Simulation summary

At the PET-OMAD-S (machine-learned potential) level, the (0001) surface of hexagonal Pt2Sn3 (P63/mmc) (19.5 Å film) shows a surface energy of 0.85 J/m2.
According to PBEsol, the (11-20) surface of ScZnInO4 (R3m) (3.4 Å film) has a surface energy of 0.92 J/m2.
According to SevenNet-l3i5 (machine-learned potential), the (100) surface of rutile VO2 (P42/mnm) (6.9 Å film) has a surface energy of 0.93 J/m2.
At the MACE-MPA-0 (machine-learned potential) level, the (110) surface of cubic Ga2Cu (Fm-3m) (6.1 Å film) shows a surface energy of 0.74 J/m2.
At the r2SCAN level, the (100) surface of monoclinic ordered Hf0.5Ti0.5Ge0.5Si1.5 (C2) (8.6 Å film) (remark: doubtful: it includes the strain energy of another functional's geometry) shows a surface energy of 1.68 J/m2.
At the PBEsol level, the (11-20) surface of trigonal TiSi3C4 (P3m1) (4.7 Å film) shows a surface energy of 2.58 J/m2.
At the PBEsol level, the (010) surface of Cd2HgSTe2 (Imm2) (4.5 Å film) shows a surface energy of 0.21 J/m2.
At the SCAN level, the (11-20) surface of wurtzite InSb (9.2 Å film) (remark: doubtful: it includes the strain energy of another functional's geometry) shows a surface energy of 0.39 J/m2.
At the PBEsol level, the (100) surface of monoclinic ordered Ta0.5Nb1.5VC3 (C2/m) (9.2 Å film) shows a surface energy of 3.25 J/m2.
According to PET-MAD-S 1.6 (machine-learned potential), the (10-10) surface of alpha-Ta2C (P-3m1) (8.1 Å film) has a surface energy of 3.81 J/m2.
At the PBEsol level, the (111) surface of Cu (10.3 Å film) shows a surface energy of 1.62 J/m2. In the lab, Cu (Fm-3m) shows a mean surface energy of 1.6 J/m² (solid just below melting point, approximate).
At the PBE+D3(BJ) level, the (010) surface of monoclinic AgAlSSe (Cc) (12.5 Å film) (remark: doubtful: it includes the strain energy of another functional's geometry) shows a surface energy of 0.58 J/m2.
According to vdW-DF-cx, the (100) surface of rutile-type IrO2 (9.0 Å film) (remark: doubtful: it includes the strain energy of another functional's geometry) has a surface energy of 2.45 J/m2.
According to r2SCAN, the (100) surface of orthorhombic HfZrN (Cmmm) (15.0 Å film) has a surface energy of 2.26 J/m2.
According to r2SCAN, the (110) surface of cubic TiMg (Pm-3m) (14.1 Å film) has a surface energy of 1.39 J/m2.
According to PBE+D4, the (11-20) surface of hexagonal LaCu2 (P6/mmm) (4.3 Å film) (remark: doubtful: it includes the strain energy of another functional's geometry) has a surface energy of 1.46 J/m2.